Sr4ScNbO8 in #12 (+1% strain along the [010] axis, no transverse cell relaxation) was studied in PBE, where its ΔE vs. the undeformed cell equals 0.976 meV per atom and its σ_uniaxial (tensile > 0) equals 2.224 GPa.

Al3NPAs in #156 (+1.5% strain along the [0001] axis, no transverse cell relaxation) was studied in MACE-MPA-0 (machine-learned potential), where its ΔE vs. the undeformed cell equals 2.645 meV per atom and its σ_uniaxial (tensile > 0) equals 3.115 GPa.

Within PET-OMAD-S (machine-learned potential), a two-dimensional (2D) nanosheet of GeSb2Te4 (GST124) (+3% in-plane biaxial strain) is found to have a ΔE vs. the undeformed cell of 9.367 meV per atom and an average in-plane stress (tensile positive) of 2.182 N/m.

Within revPBE, Al2NP in R3m (+1.5% biaxial strain in the (0001) plane, other dimensions held) is found to have a ΔE vs. the undeformed cell of 5.142 meV per atom and an average in-plane normal stress (+ tensile, − compressive) of 3.406 GPa.

TiNbN2 in #123 ((001) biaxial strain, ε = -1.6%) was studied in PET-OMAD-S (machine-learned potential), where its ΔE vs. the undeformed cell equals 10.55 meV per atom and its average in-plane normal stress (+ tensile, − compressive) equals -11.03 GPa.

Ti2CN in #166 (+1.6% strain applied along the [0001] axis) was studied in PET-MAD-S 1.6 (machine-learned potential), where its ΔE vs. the undeformed cell equals 2.898 meV per atom and its σ_uniaxial (tensile > 0) equals 5.953 GPa.

Within MACE-MPA-0 (machine-learned potential), MgHgZnS3 in P3m1 (-2.4% biaxial strain in the (0001) plane) is found to have a ΔE vs. the undeformed cell of 8.416 meV per atom and an average in-plane normal stress (+ tensile, − compressive) of -2.430 GPa.

Within PET-OMat-S (machine-learned potential), ordered Ba1.5Sr1.5MnN3 in #174 ((0001) biaxial strain, ε = +1.5%) is found to have a ΔE vs. the undeformed cell of 0.840 meV per atom and an average in-plane normal stress (+ tensile, − compressive) of 0.376 GPa.